bare W(110), butyltrihydroxysilane adsorbed, 1.13 nm² cell, gas at 10 Pa by transition-state theory on optB88-vdW//r²SCAN+rVV10 (remark: not checked against measurements; the adsorbed molecule has a nearly broken bond) => log10 of the equilibrium fractional coverage by the intact molecule, ignoring reactions (250 °C) -0.1
bare (0001) face of ruthenium, HfCl4 adsorbed on a full inhibitor layer of pyridine (bound by pyridine → pyridine*; 2.5 per nm²), less one molecule per cell,, 1.57 nm² cell, gas at 10 Pa by transition-state theory on r²SCAN+rVV10 (remark: not checked against measurements; with estimated vibrations) => log10 of the equilibrium fractional coverage by the intact molecule, ignoring reactions (250 °C) 0.0
a-SiO<sub>2</sub> (4.1 OH/nm²), methoxo(methyl)bis(methylcyclopentadienyl)hafnium adsorbed on a full inhibitor layer of (dimethylamino)trimethylsilane (bound by SiMe3(NMe2) + H* → SiC3H9* + C2H7N; 2.8 per nm²), 1.45 nm² cell, gas at 10 Pa by transition-state theory on optB88-vdW//r²SCAN+rVV10 (remark: not checked against measurements; one patch of a glass that a learned potential made; the slab has a lower form; with estimated vibrations) => log10 of the equilibrium fractional coverage by the intact molecule, ignoring reactions (250 °C) -6.4
a-Si<sub>3</sub>N<sub>4</sub> slab terminated by NH<sub>2</sub> (4.3 nm⁻²) and NH (4.3 nm⁻²), tris(dimethylamino)(methyl)silane adsorbed, 1.16 nm² cell, gas at 10 Pa by transition-state theory on optB88-vdW//r²SCAN+rVV10 (remark: not checked against measurements; one patch of a glass that a learned potential made; the slab has a lower form) => log10 of the equilibrium fractional coverage by the intact molecule, ignoring reactions (250 °C) -6.1
bare Mo(110), butanal adsorbed, 1.12 nm² cell, gas at 10 Pa by transition-state theory on r²SCAN+rVV10 => log10 of the equilibrium fractional coverage by the intact molecule, ignoring reactions (250 °C) 0.0
bare TiN(100), bis(cyclopentadienyl)ruthenium adsorbed on a full inhibitor layer of acetylacetone (enol) (bound by Hacac → C5H7O2* + ½ H2; 3.4 per nm²), 1.78 nm² cell, gas at 10 Pa by transition-state theory on optB88-vdW//r²SCAN+rVV10 (remark: not checked against measurements; with estimated vibrations) => log10 of the equilibrium fractional coverage by the intact molecule, ignoring reactions (250 °C) -6.3
a-HfO<sub>2</sub> (6.7 OH/nm²), H2 adsorbed on a full inhibitor layer of trimethoxy(propyl)silane (bound by Si(nPr)(OMe)3 + H* → SiC5H13O2* + CH4O; 2.5 per nm²), 1.19 nm² cell, gas at 10 Pa by transition-state theory on HSE06-D3(BJ)//r²SCAN+rVV10 (remark: r2SCAN+rVV10 missed its lab check on layers' densities and losses; one patch of a glass that a learned potential made; the reference surface relaxed to a lower form) => log10 of the equilibrium fractional coverage by the intact molecule, ignoring reactions (250 °C) -6.7
a-Al<sub>2</sub>O<sub>3</sub> (7.2 OH/nm²), tricarbonyl(trimethylenemethane)ruthenium adsorbed on a full inhibitor layer of acetylacetone (enol) (bound by Hacac + OH* → C5H7O2* + H2O; 3.6 per nm²), 1.11 nm² cell, gas at 10 Pa by transition-state theory on HSE06-D3(BJ)//r²SCAN+rVV10 (remark: not checked against measurements; one patch of a glass that a learned potential made; the slab has a lower form; with estimated vibrations) => log10 of the equilibrium fractional coverage by the intact molecule, ignoring reactions (250 °C) -8.9
bare Cu(111), hexamethyldisilazane adsorbed, 0.88 nm² cell, gas at 10 Pa by transition-state theory on optB88-vdW//r²SCAN+rVV10 (remark: not checked against measurements; crowded by its periodic images) => log10 of the equilibrium fractional coverage by the intact molecule, ignoring reactions (250 °C) -4.2